Compound	Space group	Case	Functional	Result
Au3SnSr2	Pmm2	-	r2SCAN+rVV10	formation energy -0.7 eV/atom
AlLu3Ni8(0001) surface	P63/mmc	spin-unpolarized	r²SCAN	workfunction 3.3 eV
BaRh5As3	Cmcm	-	r²SCAN	formation energy -0.7 eV/atom
ZnSc2S4	Fd-3m	(111) surface	r2SCAN+rVV10	E_surf 1.0 J/m^2
Ag2CdSnSe2S2	C2	-	HSEsol	total magnetic moment per atom 0.0 μ_B/atom
CuCdVO4	Cmcm	-	r²SCAN	formation energy -1.8 eV/atom
MgPdZn	Cmcm	-	r²SCAN	modulus of rigidity 31 GPa; Young's modulus of elasticity 84 GPa
As2Ba5O2	C2/m	-	r2SCAN+rVV10	calculated density 5.22 g/cc; formation energy with respect to competing phases 69 meV/atom; cohesion energy 4.52 eV/atom